compound  case  functional  remark  result
O-deficient site (V_O) with added S close to the a-Al2O3/a-InGaZnO4 interface  z = 0.7 Å into amorphous InGaZnO4, with z = 0 at interface 2  TASK  one site in one model; the passivant doesn't stay bonded at the defect; includes a wider rearrangement of the stack; an unsure charge correction; its depth differs with its charge; the same calculation in HSE06 missed its lab check  (+6/0) charge transition level above the a-InGaZnO4 VBM 1.24 eV
O-vacancy defect near the interface of an amorphous SiO2 film on amorphous InGaZnO4 (model #2)  d = 5.7 Å from interface 2 into a-SiO2, local coordination 2 × Si  HISS  one site in one model; a metastable level in HSE06; a lower state of another sort isn't counted; not converged with the cell's size; the same calculation in HSE06 missed its lab check  (+2/+1) charge transition level above the a-InGaZnO4 VBM 3.35 eV